{"compound": "high-temperature barium metasilicate", "system": "Al_Si", "method": "hybrid DFT (HSE06)", "transition level above valence band (+1/0) [eV]": 1.09, "transition level below conduction band (+1/0) [eV]": 5.30, "transition level above valence band (0/-1) [eV]": 1.32, "transition level below conduction band (0/-1) [eV]": 5.07}
{"compound": "rutile titanium dioxide", "system": "Mg_Ti–F_O center", "method": "hybrid DFT (HSE06)", "remark": "sensitive to the host's soft mode; the host may rearrange around F_O–Mg_Ti(+1)", "transition level above valence band (+1/-1) [eV]": 0.44, "transition level below conduction band (+1/-1) [eV]": 2.95}
{"compound": "Mg8B5N10I", "space_group": "Imma", "system": "Si on B's site, site 8h at 0 0.04 0.65", "method": "r²SCAN with HSE06 band edges", "transition level above valence band (+1/0) [eV]": 2.26, "transition level below conduction band (+1/0) [eV]": 1.68, "transition level above valence band (0/-1) [eV]": 3.14, "transition level below conduction band (0/-1) [eV]": 0.79}
{"compound": "CdMgSe₂", "space_group": "R3m", "system": "Li_Mg", "method": "r²SCAN+rVV10 with HSE06 band edges", "remark": "further charges may be stable", "transition level above valence band (0/-1) [eV]": 0.48, "transition level below conduction band (0/-1) [eV]": 1.83}
{"compound": "LiTlS", "space_group": "P4/nmm", "system": "Li on Tl's site", "method": "hybrid DFT (HSE06)", "remark": "further charges may be stable", "transition level above valence band (+2/0) [eV]": 0.16, "transition level below conduction band (+2/0) [eV]": 1.35}
{"compound": "AgSbF₆ (silver hexafluoroantimonate)", "space_group": "Ia3̄", "system": "S_F", "method": "DD-RSH-CAM", "transition level above valence band (+1/0) [eV]": 2.52, "transition level below conduction band (+1/0) [eV]": 4.81, "transition level above valence band (0/-1) [eV]": 4.54, "transition level below conduction band (0/-1) [eV]": 2.80}
{"compound": "Bi4Ge3O12", "space_group": "I-43d", "system": "Bi on Ge's site", "method": "hybrid DFT (HSE06)", "transition level above valence band (-1/-3) [eV]": 3.72, "transition level below conduction band (-1/-3) [eV]": 1.24}
{"compound": "Ba₃Nb₂O₁₈P₄", "space_group": "P1̄", "system": "V_O, atomic position 2i: 0.05, 0.19, 0.22", "method": "r²SCAN with HSE06 band edges", "remark": "further charges may be stable", "transition level above valence band (+2/+1) [eV]": 3.00, "transition level below conduction band (+2/+1) [eV]": 1.90, "transition level above valence band (+1/0) [eV]": 3.71, "transition level below conduction band (+1/0) [eV]": 1.18, "transition level above valence band (0/-1) [eV]": 4.12, "transition level below conduction band (0/-1) [eV]": 0.77}
{"compound": "ScCuBaS₃", "space_group": "Cmcm", "system": "F_S, 4c lattice site at (0, 0.94, 0.25) in reduced coordinates", "method": "hybrid DFT (HSE06)", "transition level above valence band (+1/0) [eV]": 1.74, "transition level below conduction band (+1/0) [eV]": 0.03}
{"compound": "Bi₂NdO₄I", "space_group": "P4/mmm", "system": "V_Nd", "method": "r²SCAN with HSE06 band edges", "remark": "4f levels left out", "transition level above valence band (-2/-3) [eV]": 0.58, "transition level below conduction band (-2/-3) [eV]": 1.46}
{"compound": "Mg2HgS3", "space_group": "Fdd2", "system": "Hg on Mg's site, site 16b at 0.0 0.17 0.5", "method": "r²SCAN with HSE06 band edges", "remark": "further charges may be stable", "transition level above valence band (+2/0) [eV]": 0.16, "transition level below conduction band (+2/0) [eV]": 2.59}
{"compound": "BaAu2P4", "space_group": "Fddd", "system": "Se on P's site", "method": "hybrid DFT (HSE06)", "remark": "further charges may be stable", "transition level above valence band (+1/0) [eV]": 0.67, "transition level below conduction band (+1/0) [eV]": 0.01}
{"compound": "GaAgTeSe", "space_group": "Cc", "system": "Ni_Ga", "method": "DD-RSH-CAM", "transition level above valence band (0/-1) [eV]": 0.04, "transition level below conduction band (0/-1) [eV]": 1.60}
{"compound": "weberite-type calcium pyroantimonate", "system": "Sb_Ca, 4a site at (0, 0, 0)", "method": "hybrid DFT (HSE06)", "transition level above valence band (+3/+1) [eV]": 1.60, "transition level below conduction band (+3/+1) [eV]": 2.18}
{"compound": "sulvanite Cu3NbS4", "space_group": "P-43m", "system": "interstitial S", "method": "hybrid DFT (HSE06)", "transition level above valence band (+1/0) [eV]": 0.37, "transition level below conduction band (+1/0) [eV]": 2.26, "transition level above valence band (0/-1) [eV]": 2.53, "transition level below conduction band (0/-1) [eV]": 0.09}
{"compound": "SnTa2O6", "space_group": "C2/c", "system": "In on Sn's site", "method": "hybrid DFT (HSE06)", "transition level above valence band (+1/0) [eV]": 1.00, "transition level below conduction band (+1/0) [eV]": 2.03, "transition level above valence band (0/-1) [eV]": 1.39, "transition level below conduction band (0/-1) [eV]": 1.64}